{"compound": "HfSi2", "space_group": "#63", "system": "C49 structure, axes c < a < b, in shear on (010) along [100], other stresses relaxed", "method": "r2SCAN", "shear-induced dilatation at 1.4% shear strain [%]": 0.0, "shear-induced dilatation at 3.5% shear strain [%]": 0.2, "shear-induced dilatation at 7% shear strain [%]": 0.6, "shear-induced dilatation at 10.5% shear strain [%]": 1.4, "shear-induced dilatation at 14% shear strain [%]": 2.5, "shear-induced dilatation at 17.5% shear strain [%]": 3.7}
{"compound": "AlN", "space_group": "P63mc", "system": "ordered alloy with Te on 1 of 8 N sites, wurtzite structure, neutral Al8N7Te cell of symmetry P3m1, in tension along [0001], other stresses relaxed", "method": "r2SCAN", "remark": "the structure may change to another form before the highest stress", "ΔV/V_0 at 9.4% tensile strain [%]": 6.7, "ΔV/V_0 at 10% tensile strain [%]": 8.2, "ΔV/V_0 at 12.5% tensile strain [%]": 10.0, "ΔV/V_0 at 15% tensile strain [%]": 11.9, "ΔV/V_0 at 17.5% tensile strain [%]": 13.9, "ΔV/V_0 at 19% tensile strain [%]": 15.2}
{"compound": "WS2", "space_group": "P63/mmc", "system": "2H polytype, in tension along [2-1-10], other stresses relaxed", "method": "r²SCAN+rVV10", "remark": "the structure may change to another form before the highest stress", "ΔV/V_0 at 17.2% tensile strain [%]": 5.5, "ΔV/V_0 at 17.5% tensile strain [%]": 5.0, "ΔV/V_0 at 17.8% tensile strain [%]": 5.4, "ΔV/V_0 at 18.1% tensile strain [%]": 5.5, "ΔV/V_0 at 18.8% tensile strain [%]": 5.7, "ΔV/V_0 at 19.4% tensile strain [%]": 5.7}
{"compound": "BaTiO3", "space_group": "#99", "system": "tetragonal perovskite structure, in shear on (010) along [101], other stresses relaxed", "method": "r2SCAN", "remark": "in r2SCAN the structure is unstable, or nearly so, even before it's strained; the structure may change to another form before the highest stress; past the peak, where the crystal may have given way", "shear-induced dilatation at 36.8% shear strain [%]": 10.6}